Computed values

| Compound | Symmetry | System | Method | Remark | Result | measured |
|---|---|---|---|---|---|---|
| InGaZnO4:Al (R3m, 25% substitution on the In site, [Al] = 3.1×10²¹ cm⁻³) | - | crystal with separate Ga and Zn layers, neutral dopants in a periodic supercell, undoped r2SCAN lattice parameters, without SOC | DFT (r2SCAN) | not checked against measurements | host-band free-carrier density normalised to the dopant density 0.00 | - |
| the gas-phase dissociative electron attachment e⁻ + B(vinyl)3 → B(vinyl)2 + C2H3⁻ | - | - | PBE0-D3(BJ)//ωB97X-D3(BJ) | not checked against measurements | reaction threshold energy from thermochemistry at 0 K 3.82 eV | - |
| individual molybdenum adatom on a two-monolayer pseudomorphic niobium film on W(110) | - | - | transition-state theory on r2SCAN+rVV10 | not checked against measurements; the added element's arrangement is assumed | site-to-site jump frequency per path along the easiest direction at 25 °C 1.7e+08 s⁻¹; site-to-site jump frequency per path along the easiest direction at 100 °C 1.1e+09 s⁻¹; site-to-site jump frequency per path along the easiest direction at 250 °C 8.8e+09 s⁻¹; site-to-site jump frequency per path along the easiest direction at 400 °C 2.8e+10 s⁻¹ | - |
| perovskite modification of CaTiO3 | - | (001) film biaxially strained by -3%, Pm structure, pseudo-cubic cell with a ≤ b | r2SCAN+rVV10 | not checked against measurements; the cell is polar, so this may be a frozen ferroelectric's response | polarization estimated from nominal ionic charges 19.7 μC/cm2 | - |
| hexagonal boron nitride | - | Na in an interstitial position | DD-RSH-CAM | a lower state may be missing; this method missed its lab check on levels | ZPL energy for hole capture by the 0 charge state 6.08 eV; relaxation energy for hole capture in charge state 0 0.92 eV; mean energy of the phonons coupled to hole capture by a centre of charge 0 104 meV; lower-bound estimate of the Huang–Rhys parameter S for hole trapping in charge state 0 8.8; classical hole capture barrier (q = 0) 7.25 eV; PL peak position for radiative hole capture by the 0 charge state 5.16 eV | - |
| cubic molybdenum | Im-3m | (100) facet, slab thickness 15.8 Å, interlayer spacing at the cut 1.58 Å, surface reconstruction in a 4.46 × 4.46 Å² cell | DFT (r2SCAN) | r2SCAN probably overstates the clean faces' magnetism | work function φ 3.98 eV | work function 4.53 eV (bcc, single crystal, (100) face) |
| Pca21-phase Hf0.5Zr0.5O2 with W on 12.5% and vacancies on 6.25% of the cation sites, the vacancies compensating the dopant charge | - | cell and ions relaxed to zero stress, single Zr14Hf12W4O64 SQS cell | r2SCAN+rVV10 | the polar phase is strongly distorted | mean static relative permittivity at constant strain 26.2; static dielectric constant for E ∥ a (long axis), clamped cell 23.0; ε22(0), electronic plus ionic, at fixed strain 26.1; low-frequency dielectric constant along [001], the polar axis, at constant strain 29.6 | - |
| bare, unpassivated (100) TiN | - | O atom (bonded to C, and to Ti of the surface) of intact adsorbed acetone, surface coverage 0.86 nm⁻² | r2SCAN ΔSCF on r2SCAN+rVV10 geometries | not checked against measurements | core-level O 1s binding-energy shift (relative to O bonded to C in gaseous acetone, after adding the adsorbate-free surface's work function) -4.60 eV; initial-state part of the O 1s shift (relative to O bonded to C in gaseous acetone, after adding the adsorbate-free surface's work function) -0.95 eV; final-state (screening) part of the O 1s shift (relative to O bonded to C in gaseous acetone, after adding the adsorbate-free surface's work function) -3.65 eV | - |
| CH3C(CH2)(CH3)N* on tetragonal MoSi2(110) (Mo/Si termination) | - | - | rev-vdW-DF2 | - | smallest bond length between C of the adsorbate and Mo of the surface 2.28 angstrom; smallest bond length between N of the adsorbate and Si of the surface 1.83 angstrom; smallest bond length between N of the adsorbate and Mo of the surface 2.40 angstrom; maximum C-C bond length within the adsorbate 1.54 angstrom; intra-adsorbate C–N bond length 1.53 angstrom | - |
| SiClF* → SiF* + Cl* on Ni/Si-terminated NiSi(111) | - | - | r2SCAN+rVV10//rev-vdW-DF2 | the same calculation in rev-vdW-DF2 missed its lab check; no saddle, as the path falls straight to the products | energy of the highest point on the proposed path relative to the adsorbed reactant 0.18 eV | - |
| amorphous In-Ga-O with In:Ga = 1:5 | - | O atom (bonded to 3 Ga; 2.81 Å from the defect) at interstitial H (charge -1; as H on metal; nearest metals Ga at 1.5 Å, Ga at 2.5 Å, In at 2.5 Å, Ga at 3.0 Å and Ga at 3.2 Å) | HSE06 on r2SCAN geometries | such values missed their lab check; a learned potential made the glass; usually not the lowest form at this charge; includes a lasting rearrangement of the glass | nuclear quadrupole coupling constant C_Q of ¹⁷O 6.23 MHz | - |
| amorphous In-Ga-Zn-O (In:Ga:Zn = 1:1:2) | - | In atom (bonded to 6 O at 2.10 to 2.28 Å) (the lower in coupling of 2 such), melt-quench model no. 6, without defects | r2SCAN with semicore states | such values missed their lab check, which had only other elements; a learned potential made the glass | ¹¹⁵In quadrupolar coupling constant C_Q -132 MHz | - |
| reaction WF(NH2)(g) + e⁻ → W(NH2)⁺(g) + F(g) + 2e⁻ | - | - | r2SCAN-D4//ωB97X-D3(BJ) | not checked against measurements; a ground state's spin is unsure | reaction threshold energy from thermochemistry at 0 K 12.60 eV | - |
| bixbyite indium sesquioxide | Ia-3 | Ru-for-In substitution, charge +2, spin 3/2, on the In site with 6 O at a mean 2.18 Å, about S6 symmetry, nucleus: Ru with 6 O at 1.96 to 1.97 Å, part of the defect and with the most spin | DD-PBE0 on HSE06 geometries | not checked against measurements | quadrupolar coupling constant of ruthenium-101 52.2 MHz | - |
| interstitial F in a stack of amorphous HfO2 and amorphous SiO2 between TiN(001) electrodes with 1.7 more O per nm² | - | 1.8 Å from the electrode's outer plane at interface 1 (with the amorphous HfO2), 8.6×10¹³ per cm² | hybrid DFT (HSE06) | one site in one model | Bader electrons gained by the electrode from the defect -0.58; Q_Bader(F) -0.80 e | - |
| tetragonal Sr4In2N | I4_1/amd | r²SCAN geometry | r2SCAN + SOC | - | specific Sharvin conductance, (001) plane 0.0461 ×10¹⁵ S/m²; specific Sharvin conductance, (100) plane 0.209 ×10¹⁵ S/m²; specific Sharvin conductance, (110) plane 0.215 ×10¹⁵ S/m²; specific Sharvin conductance, (101) plane 0.207 ×10¹⁵ S/m²; specific Sharvin conductance, (111) plane 0.214 ×10¹⁵ S/m² | - |
| layered hexagonal (held flat) AlN with Sc on 25% of the cation sites, with the dopants confined to every second basal plane | - | stress-free, Al36Sc12N48 cell | HSE06 on r2SCAN+rVV10 geometries | not checked against measurements | valence band top measured from that of the wurtzite phase, using anion alignment 1.35 eV; conduction-band offset relative to the wurtzite phase, aligned at the anions 0.03 eV | - |
| gaseous W(OMe)2 | - | name: dimethoxotungsten | ωB97M-V//ωB97X-D3(BJ) | a ground state's spin is unsure | W 6s character of the vertically ionized orbital 65 %; W 5d character of the vertically ionized orbital 33 %; rms radius of the hole orbital for vertical ionization 1.8 angstrom | - |
| [Ge(C3H2O4)(OH)3(H2O)]- (solvent: water) | - | distorted octahedral, singlet, ligand bound by 2 carboxyl O; ligand, in any protonation state: malonate | B3LYP-D4/C-PCM with no outer waters | - | O–H bond length for the most positively charged H 0.971 angstrom; ZPE 314.8 kJ mol⁻¹; germanium coordination number (CN) 6 | - |
| clean Si(001)-2×1 at an in-plane strain of −1.5% | - | reaction As (adatom) + Si (top layer) → As (top layer) + Si (adatom) (an adatom's exchange into the top layer), slab model with a 2.29 nm² lateral cell | HSE06-D3(BJ)//r2SCAN+rVV10 | not checked against measurements | barrier height 1.02 eV; activation energy of the reverse reaction 0.80 eV | - |
| alpha-arsenic(III) selenide | - | Ti in an interstitial position, growth conditions chosen to minimise the dopant's formation energy, Ti chemical potential -3.47 eV referenced to the element | r2SCAN+rVV10 with HSE06 band edges | a lower state may be missing; not checked against measurements | midgap formation energy 2.42 eV | - |
| CF3 adsorbed on bare CoSi2(111), ending in a Si-Co-Si trilayer | - | coverage 0.91 per nm², intact | r2SCAN+rVV10 | not checked against measurements; at best metastable, as a reacted form is lower in r2SCAN+rVV10 | adsorbate binding energy Eb (more negative = stronger binding) -2.20 eV | - |
| reaction 1.321 MoSi2(s) + MoCl5(g) → 0.4643 Mo5Si3(s) + 5/4 SiCl4(g) | - | - | RPBE//rev-vdW-DF2 | this method missed its lab check, putting depositions too far uphill | E_elec(products) − E_elec(reactants) -2.53 eV; Gibbs free energy change at 200 °C for gaseous reactants and products each at 1 bar -2.60 eV; Gibbs free energy change at 300 °C for gaseous reactants and products each at 1 bar -2.62 eV; Gibbs free energy change at 400 °C for gaseous reactants and products each at 1 bar -2.63 eV | - |
| a-Si2N2O | - | one Ar atom, diffusion bottleneck of a single cell, in an Si6N5O1 ring, centered 1.56 Å from the closest atom of the guest-free glass, closest contact d(Ar–O) = 2.23 Å | r2SCAN+rVV10 | not checked against measurements; a learned potential made the glass | ETS − E_gas for permeation (TS: highest point of the easiest path through the glass, gas: free-gas reference state) 6.14 eV; zero-point vibrational energy correction to the permeation barrier height 0.04 eV | - |